Task: estimate the EAM (force field) result for TaMo2 in #139.
Answer: bulk modulus 238 GPa

Q: What does GGA-PBEsol give for ordered Sr0.25Ca0.75 in #221?
A: The bulk modulus is 16 GPa.

Q: What does GGA-PBEsol give for AlBN2 in #8?
A: The bulk modulus is 263 GPa.

Task: estimate the LDA result for L12 TiIr3 in #221.
Answer: bulk modulus 346 GPa

Q: What does GGA-PBEsol give for ZnTe in F-43m (+3% uniaxial strain along [111])?
A: The bulk modulus is 47 GPa.
Experimentally, unstrained ZnTe (zincblende, F-43m) has a bulk modulus of 51 GPa.

Task: estimate the GGA-PBEsol result for Heusler AuAgZn2.
Answer: bulk modulus 130 GPa

Q: What does GGA-PBEsol give for ordered Sn0.25Si0.25Ge0.5 in #115?
A: The bulk modulus is 64 GPa.

Task: estimate the GGA-PBEsol result for ordered K0.75Na0.25F in #221.
Answer: bulk modulus 36 GPa

Q: What does MACE-MPA-0 (machine-learned potential) give for TaSiC2 in #115?
A: The bulk modulus is 154 GPa.

Task: estimate the PET-MAD-S 1.6+D3(BJ) (machine-learned potential) result for B2NP in P-4m2.
Answer: bulk modulus 239 GPa

Task: estimate the GGA-PBEsol result for TaAl5 in #182.
Answer: bulk modulus 115 GPa

Q: What does GGA-PBEsol give for TiTaCu2 in #47?
A: The bulk modulus is 167 GPa.

Task: estimate the PET-OMAD-S (machine-learned potential) result for MgZnO2 in R3m.
Answer: bulk modulus 129 GPa

Task: estimate the PET-OMat-S (machine-learned potential) result for YCdGe in #194.
Answer: bulk modulus 65 GPa

Q: What does GGA-PBEsol give for VNbCN in #156?
A: The bulk modulus is 321 GPa.

Q: What does PET-MAD-S 1.6+D3(BJ) (machine-learned potential) give for ordered Mg0.5Hg0.5S in #115?
A: The bulk modulus is 59 GPa.